Relaxed structures from a DFT study of interstitial O near the interface of SiO2 on Si(111)

They can include metastable forms and reference structures, such as a clean host or a free molecule. Learned potentials proposed many of the starting structures, and made any amorphous part.

A periodic cell (H6O86Si182), relaxed in r2SCAN:
274
Lattice="11.5491 0 0 0 13.3358 0 -0.2515 0.7446 30.4363" pbc="T T T"
Si 11.381 0.277 0.474
Si 9.561 3.592 0.54
Si 1.858 10.123 0.472
Si 7.62 0.199 0.631
Si 3.819 0.369 0.584
Si 1.972 3.451 0.707
Si 0.026 6.884 0.736
Si 3.762 6.918 0.74
Si 9.583 10.239 0.662
Si 5.612 10.317 0.679
Si 5.659 3.554 0.816
Si 7.611 6.82 0.838
Si 1.842 12.446 0.853
Si 7.59 9.139 1.341
Si 7.653 2.45 1.388
Si 11.489 2.455 1.397
Si 1.899 5.707 1.484
Si 9.61 5.776 1.471
Si 3.746 9.149 1.501
Si 11.502 9.132 1.468
Si 5.671 12.513 1.476
Si 9.56 12.455 1.451
Si 5.654 5.778 1.577
Si 3.792 2.424 1.721
O 1.76 12.45 2.486
Si 7.618 9.144 3.744
Si 7.653 2.459 3.781
Si 11.487 2.46 3.795
Si 1.875 5.758 3.847
Si 9.589 5.785 3.831
Si 11.491 9.14 3.833
Si 5.682 12.491 3.844
Si 9.561 12.469 3.82
Si 5.684 5.803 3.909
Si 3.763 9.15 3.858
Si 3.788 2.45 4.022
Si 1.833 12.462 4.103
Si 9.563 1.355 4.605
Si 7.643 4.683 4.6
Si 11.492 4.667 4.633
Si 1.851 8 4.614
Si 5.705 8.047 4.617
Si 9.543 8.03 4.58
Si 7.62 11.355 4.583
Si 1.825 1.378 4.747
Si 5.747 1.354 4.67
Si 3.778 4.689 4.713
Si 11.429 11.331 4.717
Si 3.799 11.351 4.718
Si 5.731 1.35 7.019
Si 9.559 1.356 6.973
Si 3.783 4.694 7.047
Si 7.643 4.692 6.963
Si 11.489 4.686 6.99
Si 1.857 8.014 6.971
Si 5.713 8.042 6.982
Si 9.548 8.028 6.963
Si 7.63 11.351 6.961
Si 1.835 1.369 7.087
Si 11.446 11.342 7.052
Si 3.792 11.354 7.061
Si 7.646 0.227 7.776
Si 11.451 0.236 7.82
Si 3.788 0.255 7.816
Si 1.849 3.596 7.828
Si 5.728 3.582 7.773
Si 9.556 3.579 7.759
Si 3.786 6.926 7.778
Si 7.627 6.915 7.77
Si 11.477 6.917 7.759
Si 1.84 10.23 7.78
Si 5.722 10.249 7.808
Si 9.527 10.233 7.809
Si 5.736 3.585 10.119
Si 9.559 3.589 10.111
Si -0.057 6.924 10.124
Si 3.788 6.922 10.129
Si 7.629 6.923 10.143
Si 1.837 10.229 10.131
Si 7.638 13.567 10.131
Si 3.788 0.257 10.179
Si 1.856 3.595 10.168
Si 9.546 10.248 10.169
Si 5.72 10.254 10.161
Si 11.452 13.574 10.174
Si -0.085 2.477 10.913
Si 3.805 2.508 10.913
Si 7.652 2.454 10.899
Si 1.868 5.817 10.937
Si 5.698 5.797 10.924
Si 9.568 5.816 10.893
Si 3.774 9.143 10.899
Si 1.843 12.45 10.903
Si -0.086 9.128 10.963
Si 7.634 9.143 10.959
Si 5.717 12.473 10.957
Si 9.527 12.466 10.986
Si 7.669 2.454 13.248
Si 9.588 5.824 13.241
Si 3.769 9.146 13.239
Si 1.836 12.438 13.248
Si -0.076 2.481 13.255
Si 3.822 2.537 13.259
Si 1.883 5.815 13.297
Si 5.693 5.79 13.286
Si -0.094 9.125 13.341
Si 7.643 9.157 13.315
Si 5.716 12.479 13.324
Si 9.505 12.479 13.36
Si 1.891 1.364 13.868
Si 7.669 4.689 13.947
Si 5.722 1.397 14.04
Si -0.051 4.7 14.043
Si 5.697 8.036 13.975
Si 3.772 11.352 14.042
Si 9.576 1.382 14.139
Si 1.871 8.032 14.078
Si 9.519 8.001 14.147
Si -0.115 11.366 14.087
Si 3.774 4.724 14.206
Si 7.595 11.348 14.224
Si 1.933 1.346 16.153
Si 7.698 4.66 16.261
Si 5.695 8.044 16.29
Si 5.719 1.414 16.382
Si -0.018 4.716 16.391
Si 1.887 8.039 16.431
Si 3.744 11.344 16.389
Si 11.38 11.365 16.445
Si 9.608 1.411 16.532
Si 9.486 7.941 16.537
Si 3.776 4.735 16.655
Si 7.558 11.334 16.65
Si 1.77 10.278 17.117
Si 0.069 13.624 17.092
Si 3.805 13.583 17.052
Si 1.814 3.457 17.172
Si 5.806 3.643 17.174
Si 7.458 6.794 17.166
Si -0.034 6.93 17.194
Si 7.61 13.653 17.197
Si 9.617 3.683 17.259
Si 3.856 7.054 17.334
Si 5.56 10.161 17.299
Si 9.505 10.153 17.327
H 3.765 13.608 18.532
O 0.534 0.463 18.677
O 6.933 6.479 18.723
O 1.645 10.319 18.749
O 7.422 0.567 18.821
O 1.51 3.01 18.75
O 6.159 3.878 18.78
O 9.726 3.921 18.899
O 4.133 7.452 18.937
O 5.234 9.865 18.912
O 9.59 9.903 18.972
Si 0.159 6.835 19.525
Si 1.195 1.645 19.57
Si 6.568 5.186 19.659
H 1.193 5.848 19.912
Si 4.527 8.742 19.877
O 8.031 11.679 20.009
O 10.237 6.298 20.058
O 0.593 8.297 20.14
Si 9.517 4.84 20.231
Si 1.605 9.574 20.174
Si 8.044 13.281 20.16
O 2.551 1.112 20.266
O 9.537 0.501 20.375
Si 8.92 10.379 20.366
O 7.924 4.915 20.496
O 3.13 9.2 20.55
O 5.297 5.414 20.648
O 0.142 1.926 20.757
O 7.972 9.269 21.049
O 5.519 8.52 21.159
O 1.111 10.667 21.246
O 10.045 10.738 21.447
O 7.197 13.694 21.435
Si 10.642 0.922 21.47
O 4.796 1.401 21.521
O 10.151 4.182 21.543
Si 3.198 1.475 21.691
Si 6.699 9.216 22.05
Si -0.127 11.305 22.041
O -0.159 12.917 21.961
O 2.739 2.963 22.15
Si 5.173 5.562 22.254
Si 6.049 0.889 22.391
O 6.609 6.175 22.649
O 1.34 6.759 22.613
O 6.303 10.701 22.571
O 10.032 1.812 22.689
O 3.906 6.469 22.736
O 2.701 13.768 22.835
Si 10.45 3.379 22.898
O 5.125 4.143 23.027
H 0.543 7.132 22.995
O 6.663 2.067 23.292
O 0.446 3.466 23.266
O 5.573 13.051 23.371
Si 2.011 3.391 23.541
O 7.077 8.48 23.464
Si 2.541 6.334 23.62
O -0.009 10.841 23.571
Si 6.041 11.606 23.885
Si 7 6.955 23.994
Si 6.016 3.307 24.076
O 9.715 4.073 24.145
O 2.498 4.8 24.104
Si 2.284 0.69 24.385
O 8.409 6.394 24.592
O 0.759 13.567 24.587
O 2.344 2.276 24.665
O 7.22 4.12 24.744
O 4.826 11.053 24.79
O 7.345 11.757 24.848
H 9.864 13.038 24.807
O 2.304 10.852 24.943
Si 8.629 4.832 25.038
O 5.775 6.662 25.037
O 2.365 7.16 25.012
Si 0.717 10.583 24.979
O 5.051 2.828 25.278
O 0.562 9.025 25.325
O 3.291 13.232 25.367
Si 3.546 11.646 25.58
Si 11.114 13.066 25.559
Si 1.465 7.938 26.105
O 0.032 11.579 26.057
Si 7.549 11.989 26.442
O 9.02 4.749 26.603
Si 5.717 6.272 26.615
O 10.96 0.723 26.808
Si 5.064 3.244 26.841
O 7.535 13.557 26.825
O 8.948 11.301 26.889
O 5.77 4.7 26.966
O 0.344 7.119 26.967
O 7.033 7.013 27.149
O 2.469 8.595 27.197
O 3.764 11.424 27.171
O 4.352 6.792 27.272
O 6.371 11.268 27.252
O 3.567 3.321 27.431
O 10.92 3.254 27.635
O 5.891 2.133 27.663
O 8.457 2.471 27.736
Si 9.395 3.769 27.836
O 10.629 9.366 27.792
Si 7.295 1.387 27.922
Si -0.108 1.75 27.937
O 1.502 1.778 28.023
Si 3.764 8.081 28.025
O 4.909 9.215 28.018
Si 5.029 10.823 27.991
O 9.464 7.048 28.102
Si 10.906 7.779 28.08
Si 9.307 10.267 28.078
O 8.061 9.233 28.233
Si 7.961 7.62 28.286
Si 2.698 2.688 28.627
O 10.776 1.232 29.317
O 9.245 4.427 29.314
O 7.314 0.784 29.421
O 3.669 1.694 29.472
O 2.042 3.876 29.537
O 0.015 7.605 29.538
O 3.388 7.683 29.533
H 1.629 10.478 29.469
O 9.466 11.099 29.451
O 5.077 11.346 29.509
O 7.262 7.211 29.667
H 5.257 4.332 29.769

A periodic cell (H6O86Si182), relaxed in r2SCAN:
274
Lattice="11.5491 0 0 0 13.3358 0 -0.2515 0.7446 30.4363" pbc="T T T"
Si 9.518 3.641 0.538
Si 7.556 0.206 0.63
Si 11.308 0.33 0.566
Si 1.938 3.462 0.724
Si 0.019 6.905 0.729
Si 3.74 6.959 0.745
Si 1.838 10.286 0.731
Si 5.596 10.336 0.702
Si 9.569 10.261 0.665
Si 3.725 0.392 0.772
Si 5.649 3.602 0.803
Si 7.601 6.86 0.841
Si 1.693 12.588 1.251
Si 7.624 2.467 1.376
Si 11.426 2.526 1.407
Si 7.581 9.168 1.353
Si 1.888 5.726 1.48
Si 9.595 5.816 1.474
Si 11.48 9.141 1.48
Si 5.633 12.52 1.52
Si 9.489 12.476 1.456
Si 5.646 5.819 1.574
Si 3.749 9.172 1.559
Si 3.794 2.502 1.741
Si 1.555 12.687 3.602
Si 7.632 2.452 3.773
Si 11.412 2.553 3.789
Si 1.885 5.764 3.846
Si 9.585 5.811 3.83
Si 7.657 9.138 3.754
Si 11.513 9.14 3.83
O 2.999 11.987 3.828
Si 9.575 12.486 3.81
Si 5.716 5.76 3.906
Si 3.876 9.03 3.9
Si 5.867 12.463 3.875
Si 3.773 2.454 4.029
Si 1.739 1.438 4.637
Si 9.545 1.366 4.602
Si 7.667 4.662 4.599
Si 11.481 4.723 4.642
Si 1.883 8.001 4.62
Si 5.799 7.968 4.648
Si 9.572 8.035 4.596
Si 7.735 11.331 4.617
Si 11.46 11.373 4.6
Si 5.737 1.336 4.676
Si 3.79 4.689 4.722
Si 4.108 11.199 4.713
Si 1.832 1.344 6.997
Si 5.743 1.35 7.018
Si 9.564 1.358 6.968
Si -0.05 4.69 6.993
Si 3.796 4.695 7.05
Si 7.658 4.688 6.962
Si 1.876 8.009 6.973
Si 5.747 8.023 7.002
Si 9.57 8.027 6.971
Si 3.827 11.344 7.038
Si 7.674 11.345 6.979
Si -0.046 11.369 6.961
Si 1.865 10.234 7.749
Si 7.658 0.228 7.776
Si 11.465 0.236 7.791
Si 3.791 0.251 7.774
Si 1.862 3.57 7.789
Si 5.741 3.581 7.771
Si 9.569 3.578 7.759
Si -0.052 6.917 7.768
Si 3.804 6.924 7.782
Si 7.657 6.905 7.786
Si 5.756 10.24 7.803
Si 9.593 10.245 7.78
Si 3.791 0.254 10.147
Si 1.868 3.579 10.138
Si 5.749 3.583 10.117
Si 9.572 3.586 10.11
Si -0.04 6.921 10.129
Si 3.803 6.918 10.13
Si 1.852 10.231 10.107
Si 9.585 10.251 10.147
Si 7.651 13.565 10.129
Si 7.651 6.915 10.152
Si 5.742 10.248 10.154
Si -0.082 13.569 10.151
Si -0.071 2.468 10.899
Si 3.816 2.5 10.897
Si 7.665 2.452 10.897
Si 1.883 5.802 10.923
Si 5.714 5.793 10.923
Si 9.587 5.81 10.9
Si 3.789 9.144 10.887
Si 7.665 9.145 10.941
Si 1.854 12.447 10.89
Si 5.723 12.472 10.939
Si -0.061 9.127 10.96
Si 9.544 12.464 10.974
Si -0.065 2.474 13.244
Si 3.831 2.53 13.246
Si 7.679 2.45 13.246
Si 9.601 5.819 13.246
Si 3.78 9.144 13.229
Si 1.846 12.433 13.238
Si 1.895 5.804 13.286
Si 5.705 5.786 13.284
Si -0.079 9.121 13.338
Si 7.662 9.155 13.301
Si 5.722 12.475 13.308
Si 9.519 12.475 13.349
Si 1.901 1.358 13.86
Si 7.68 4.684 13.947
Si 5.73 1.392 14.032
Si -0.038 4.691 14.039
Si 5.712 8.035 13.964
Si 3.781 11.349 14.036
Si 9.587 1.376 14.132
Si 1.885 8.024 14.068
Si 9.532 7.999 14.148
Si -0.105 11.361 14.083
Si 3.785 4.716 14.197
Si 7.604 11.345 14.208
Si 1.939 1.34 16.145
Si 7.704 4.654 16.261
Si 5.703 8.04 16.281
Si 5.724 1.407 16.375
Si -0.01 4.708 16.388
Si 1.894 8.031 16.423
Si 3.748 11.339 16.384
Si 11.384 11.358 16.442
Si 9.616 1.403 16.526
Si 9.491 7.938 16.542
Si 3.784 4.728 16.646
Si 7.56 11.329 16.637
Si 3.808 13.578 17.049
Si 1.775 10.271 17.111
Si 0.077 13.617 17.087
Si 1.822 3.45 17.167
Si 5.812 3.635 17.171
Si 7.46 6.787 17.17
Si -0.027 6.922 17.189
Si 7.616 13.645 17.189
Si 9.623 3.675 17.255
Si 3.862 7.047 17.326
Si 5.563 10.154 17.293
Si 9.503 10.153 17.328
H 3.763 13.61 18.529
O 1.524 3.001 18.746
O 6.924 6.468 18.724
O 1.652 10.311 18.744
O 0.548 13.79 18.67
O 7.424 0.553 18.813
O 6.158 3.868 18.779
O 9.729 3.911 18.895
O 4.141 7.442 18.93
O 5.238 9.856 18.907
O 9.569 9.922 18.976
Si 0.161 6.827 19.52
Si 1.199 1.64 19.567
Si 6.564 5.173 19.662
H 1.192 5.84 19.917
Si 4.532 8.731 19.872
O 10.237 6.29 20.047
O 7.994 11.675 20.048
O 0.591 8.293 20.13
Si 9.519 4.832 20.225
Si 1.608 9.566 20.168
Si 8.032 13.281 20.164
O 2.546 1.106 20.28
Si 8.907 10.385 20.378
O 9.539 13.808 20.365
O 7.926 4.906 20.492
O 3.133 9.187 20.544
O 0.13 1.926 20.739
O 5.299 5.386 20.662
O 7.979 9.261 21.069
O 5.525 8.505 21.153
O 1.112 10.657 21.241
O 10.044 10.75 21.445
O 7.192 13.75 21.426
Si 10.64 0.912 21.455
O 4.779 1.42 21.546
O 10.155 4.178 21.538
Si 3.18 1.482 21.709
Si -0.121 11.308 22.035
O -0.142 12.92 21.953
Si 6.697 9.197 22.058
O 2.709 2.971 22.153
Si 5.166 5.537 22.269
Si 6.037 0.897 22.401
O 1.348 6.799 22.61
O 6.293 10.677 22.587
O 10.017 1.799 22.668
O 6.604 6.142 22.668
O 3.907 6.459 22.739
Si 10.429 3.365 22.892
O 2.678 13.781 22.856
H 0.559 7.189 22.99
O 5.101 4.127 23.06
O 6.636 2.053 23.342
O 0.418 3.452 23.289
O 5.567 13.03 23.346
Si 1.987 3.399 23.548
O 7.065 8.453 23.47
Si 2.536 6.348 23.619
O -0.004 10.852 23.567
Si 6.031 11.596 23.889
Si 6.986 6.931 24.01
Si 5.984 3.294 24.121
O 9.665 4.044 24.128
O 2.461 4.816 24.1
Si 2.272 0.708 24.41
O 8.395 6.373 24.61
O 0.747 13.595 24.633
O 2.339 2.296 24.677
O 7.187 4.108 24.794
O 4.816 11.061 24.805
H 9.854 13.048 24.81
O 7.333 11.757 24.854
Si 8.609 4.809 25.049
O 2.374 7.173 25.014
Si 0.712 10.594 24.979
O 2.296 10.876 24.956
O 5.761 6.643 25.055
O 5.016 2.821 25.324
O 0.563 9.033 25.315
O 3.292 13.25 25.379
Si 3.54 11.664 25.594
Si 11.093 13.07 25.583
Si 1.468 7.952 26.102
O 0.013 11.578 26.058
Si 7.543 12.001 26.445
O 9.034 4.722 26.605
Si 5.699 6.258 26.636
O 7.538 13.573 26.814
O 10.902 0.698 26.852
Si 5.04 3.223 26.892
O 8.942 11.314 26.891
O 5.725 4.689 27.005
O 0.348 7.133 26.965
O 7.028 6.98 27.165
O 2.469 8.616 27.193
O 3.757 11.442 27.185
O 4.343 6.803 27.293
O 6.365 11.301 27.275
O 3.567 3.257 27.532
O 5.878 2.114 27.701
O 10.903 3.224 27.701
O 8.439 2.47 27.787
O 10.625 9.377 27.79
Si 7.287 1.373 27.938
Si 9.385 3.764 27.86
Si -0.124 1.714 27.977
O 1.483 1.744 27.993
Si 3.761 8.106 28.027
O 4.913 9.232 28.009
Si 5.023 10.842 28.005
O 9.465 7.056 28.093
Si 10.905 7.79 28.074
Si 9.298 10.272 28.073
O 8.052 9.234 28.2
Si 7.96 7.622 28.28
Si 2.653 2.615 28.69
O 9.212 4.467 29.314
O 7.298 0.743 29.425
O 10.823 1.182 29.379
O 0.013 7.616 29.533
O 3.374 7.732 29.538
O 9.447 11.093 29.454
O 5.06 11.345 29.53
O 3.519 1.581 29.604
O 1.987 3.824 29.567
O 7.268 7.239 29.672
H 1.661 10.901 29.68
H 5.232 4.361 29.757

A periodic cell (H6O86Si182), relaxed in HSE06:
274
Lattice="11.5491 0 0 0 13.3358 0 -0.2515 0.7446 30.4363" pbc="T T T"
Si 11.389 0.276 0.497
Si 9.567 3.588 0.549
Si 1.857 10.13 0.507
Si 3.822 0.375 0.608
Si 7.619 0.205 0.651
Si 1.977 3.453 0.73
Si 0.025 6.887 0.748
Si 3.767 6.918 0.749
Si 9.583 10.237 0.682
Si 5.609 10.317 0.693
Si 5.665 3.556 0.847
Si 7.617 6.825 0.859
Si 1.848 12.451 0.886
Si 7.66 2.453 1.412
Si 11.492 2.455 1.415
Si 7.588 9.142 1.363
Si 1.901 5.71 1.492
Si 9.614 5.772 1.485
Si 3.746 9.147 1.518
Si 11.502 9.132 1.489
Si 5.673 12.512 1.49
Si 9.56 12.457 1.461
Si 5.66 5.782 1.593
Si 3.797 2.427 1.743
O 1.776 12.467 2.515
Si 7.657 2.461 3.798
Si 11.488 2.461 3.81
Si 9.591 5.783 3.842
Si 7.618 9.145 3.761
Si 11.491 9.139 3.85
Si 9.561 12.47 3.83
Si 1.877 5.76 3.854
Si 5.686 5.805 3.923
Si 3.765 9.148 3.872
Si 5.684 12.49 3.857
Si 3.789 2.451 4.042
Si 1.836 12.464 4.128
Si 9.565 1.355 4.617
Si 7.645 4.685 4.61
Si 11.495 4.668 4.642
Si 1.852 8 4.625
Si 5.707 8.048 4.632
Si 9.543 8.028 4.59
Si 7.621 11.357 4.595
Si 5.75 1.353 4.68
Si 3.779 4.691 4.722
Si 3.802 11.349 4.732
Si 11.429 11.332 4.727
Si 1.825 1.381 4.765
Si 5.732 1.349 7.026
Si 9.56 1.356 6.982
Si 7.643 4.693 6.969
Si 11.489 4.686 6.997
Si 1.857 8.014 6.978
Si 5.714 8.042 6.992
Si 9.547 8.027 6.969
Si 7.631 11.352 6.968
Si 1.835 1.371 7.099
Si 3.783 4.696 7.054
Si 11.445 11.343 7.059
Si 3.793 11.353 7.072
Si 7.647 0.228 7.781
Si 11.451 0.236 7.826
Si 3.788 0.255 7.82
Si 1.85 3.598 7.834
Si 5.728 3.582 7.774
Si 9.556 3.58 7.762
Si 3.786 6.927 7.782
Si 7.627 6.915 7.775
Si 11.476 6.917 7.763
Si 1.839 10.23 7.783
Si 5.724 10.25 7.814
Si 9.527 10.232 7.812
Si 5.736 3.585 10.117
Si 9.557 3.59 10.111
Si -0.059 6.924 10.125
Si 3.787 6.922 10.13
Si 7.628 6.922 10.144
Si 1.835 10.229 10.131
Si 7.637 13.567 10.132
Si 3.786 0.257 10.18
Si 1.855 3.596 10.17
Si 9.545 10.248 10.169
Si 5.72 10.254 10.164
Si 11.451 13.573 10.176
Si -0.086 2.477 10.908
Si 3.806 2.508 10.91
Si 7.651 2.454 10.895
Si 1.866 5.817 10.934
Si 5.697 5.796 10.92
Si 9.567 5.816 10.892
Si 3.773 9.144 10.895
Si 1.842 12.45 10.901
Si -0.088 9.128 10.961
Si 7.634 9.142 10.956
Si 5.716 12.474 10.955
Si 9.526 12.464 10.983
Si -0.079 2.481 13.246
Si 7.666 2.454 13.241
Si 9.585 5.824 13.238
Si 3.766 9.146 13.232
Si 1.834 12.437 13.243
Si 3.822 2.537 13.253
Si 1.88 5.815 13.29
Si 5.69 5.789 13.279
Si -0.097 9.124 13.336
Si 7.642 9.155 13.308
Si 5.713 12.481 13.317
Si 9.503 12.479 13.352
Si 1.889 1.365 13.853
Si 7.666 4.687 13.938
Si 5.721 1.398 14.035
Si -0.052 4.699 14.034
Si 5.694 8.035 13.963
Si 3.77 11.352 14.033
Si 9.575 1.381 14.125
Si 1.869 8.031 14.067
Si 9.517 8.001 14.143
Si 11.431 11.365 14.078
Si 3.771 4.724 14.196
Si 7.592 11.347 14.208
Si 1.933 1.347 16.135
Si 7.693 4.658 16.25
Si 5.692 8.044 16.274
Si 5.718 1.415 16.376
Si -0.019 4.714 16.38
Si 1.882 8.037 16.417
Si 3.739 11.344 16.375
Si 11.375 11.365 16.433
Si 9.608 1.411 16.513
Si 9.482 7.941 16.531
Si 3.772 4.738 16.639
Si 7.551 11.333 16.625
Si 3.802 13.582 17.035
Si 1.765 10.275 17.1
Si 0.071 13.627 17.072
Si 1.814 3.454 17.158
Si 5.8 3.647 17.164
Si 9.614 3.682 17.241
Si 7.452 6.792 17.152
Si -0.037 6.927 17.182
Si 7.613 13.649 17.179
Si 3.854 7.057 17.319
Si 5.556 10.16 17.279
Si 9.494 10.158 17.314
H 3.753 13.609 18.513
O 0.54 0.467 18.652
O 1.518 3.003 18.735
O 6.923 6.476 18.704
O 1.642 10.308 18.73
O 7.439 0.549 18.802
O 6.139 3.889 18.769
O 9.72 3.92 18.877
O 4.137 7.459 18.918
O 5.239 9.864 18.891
O 9.564 9.925 18.958
Si 0.169 6.826 19.512
Si 1.202 1.639 19.552
Si 6.562 5.189 19.648
H 1.21 5.845 19.89
Si 4.534 8.746 19.859
O 8.026 11.686 20.045
O 10.257 6.277 20.05
O 0.606 8.288 20.12
Si 9.517 4.831 20.212
Si 1.611 9.568 20.154
Si 8.046 13.289 20.156
O 2.558 1.109 20.251
O 9.54 0.499 20.367
Si 8.916 10.381 20.365
O 7.925 4.922 20.468
O 3.137 9.204 20.526
O 0.151 1.905 20.742
O 5.306 5.412 20.656
O 7.973 9.268 21.045
O 5.523 8.528 21.144
O 1.115 10.658 21.225
O 10.056 10.711 21.437
O 7.196 13.744 21.412
Si 10.649 0.908 21.457
O 4.787 1.395 21.527
O 10.126 4.156 21.525
Si 3.191 1.469 21.683
O -0.166 12.897 21.947
Si 6.705 9.202 22.047
Si -0.12 11.287 22.027
O 2.73 2.955 22.138
Si 5.18 5.548 22.263
Si 6.045 0.887 22.387
O 1.36 6.775 22.611
O 6.311 10.673 22.598
O 10.047 1.796 22.678
O 6.617 6.15 22.662
O 3.92 6.457 22.755
O 2.687 13.767 22.823
Si 10.444 3.367 22.881
O 5.129 4.13 23.031
H 0.569 7.157 22.989
O 0.438 3.478 23.239
O 6.641 2.048 23.318
O 5.589 13.026 23.342
O 7.099 8.452 23.447
Si 1.998 3.388 23.523
Si 2.545 6.329 23.623
O 0.012 10.822 23.554
Si 6.045 11.595 23.895
Si 7.017 6.936 23.996
Si 6.01 3.299 24.092
O 9.707 4.049 24.131
O 2.486 4.793 24.088
Si 2.276 0.687 24.373
O 2.323 2.273 24.645
O 8.421 6.369 24.597
O 0.76 13.554 24.588
O 7.222 4.104 24.754
O 4.823 11.062 24.798
H 9.861 13.065 24.83
O 7.336 11.762 24.87
Si 8.636 4.807 25.039
O 5.799 6.669 25.05
O 2.355 7.139 25.021
Si 0.722 10.575 24.971
O 2.304 10.857 24.958
O 5.043 2.844 25.298
O 0.574 9.019 25.32
O 3.291 13.237 25.35
Si 3.545 11.657 25.584
Si 11.12 13.061 25.568
O 0.017 11.563 26.038
Si 1.461 7.928 26.11
Si 7.539 11.989 26.463
O 9.037 4.719 26.601
Si 5.726 6.281 26.624
O 11.002 0.7 26.832
Si 5.068 3.257 26.859
O 8.937 11.306 26.915
O 7.519 13.553 26.853
O 5.77 4.712 26.977
O 0.334 7.125 26.976
O 7.036 7.013 27.174
O 2.461 8.576 27.207
O 3.764 11.45 27.176
O 4.361 6.803 27.274
O 6.363 11.266 27.269
O 3.579 3.333 27.463
O 10.928 3.233 27.646
O 5.901 2.149 27.673
O 8.468 2.455 27.75
Si 9.407 3.751 27.845
O 10.621 9.368 27.8
Si 7.293 1.391 27.941
Si -0.085 1.738 27.955
O 1.52 1.787 28.043
Si 3.76 8.081 28.032
O 4.885 9.23 28.018
Si 5.017 10.833 28.002
O 9.464 7.05 28.113
Si 10.901 7.784 28.09
Si 9.301 10.266 28.094
O 8.061 9.232 28.243
Si 7.965 7.623 28.303
Si 2.708 2.696 28.653
O 10.807 1.222 29.337
O 9.257 4.407 29.324
O 7.306 0.805 29.444
O 3.672 1.7 29.5
O 3.404 7.684 29.543
H 1.623 10.504 29.501
O 9.464 11.082 29.473
O 5.071 11.338 29.524
O 2.05 3.878 29.564
O 0.002 7.616 29.551
O 7.278 7.223 29.69
H 5.269 4.332 29.801
